Task: estimate the LDA result for ε-titanium monoxide (remark: doubtful: it includes the strain energy of another functional's geometry).
Answer: formation energy -2.97 eV/atom
In experiments on TiO (phase not stated), the formation enthalpy is -518.4 kJ/mol (298 K).

Task: estimate the GGA-PBEsol result for AgGaO2 in P3m1.
Answer: formation energy -0.99 eV/atom

Task: estimate the GGA-PBEsol result for RhIrO4 in Cmmm.
Answer: formation energy -0.94 eV/atom

Q: What does GGA-PBE give for Al4NiCo2Ir in Pmmm, #47 (remark: doubtful: it includes the strain energy of another functional's geometry)?
A: The formation energy is -0.65 eV/atom.

Q: What does SevenNet-l3i5 (machine-learned potential) give for AlCsS2 in C2/c, #15?
A: The formation energy is -1.36 eV/atom.

Q: What does r²SCAN give for W3MoS2O6 in Cm (remark: doubtful: it includes the strain energy of another functional's geometry)?
A: The formation energy is -1.73 eV/atom.

Task: estimate the GGA-PBE result for Al2GaBN4 in Aem2, #39.
Answer: formation energy -0.95 eV/atom

Task: estimate the GGA-PBE result for CuLiAg2Lu4S8 in Cm, #8 (remark: doubtful: it includes the strain energy of another functional's geometry).
Answer: formation energy -1.42 eV/atom

Task: estimate the LDA result for VBiSe4 in P2/m, #10 (remark: doubtful: it includes the strain energy of another functional's geometry).
Answer: formation energy -0.38 eV/atom

Task: estimate the r²SCAN result for GaCa2Sr2LiAs4 in Cm, #8 (remark: doubtful: it includes the strain energy of another functional's geometry).
Answer: formation energy -1.16 eV/atom

Q: What does GGA-PBE give for SRO in I4/mcm, #140 (remark: doubtful: it includes the strain energy of another functional's geometry)?
A: The formation energy is -1.77 eV/atom.

Q: What does GGA-PBEsol give for W2TaTi in P-3m1, #164?
A: The formation energy is -0.04 eV/atom.